{"formula": "Sr3Er2O6", "sg": "R-3c", "xc": "HSE06 hybrid DFT", "volume [A^3/atom]": 15.7}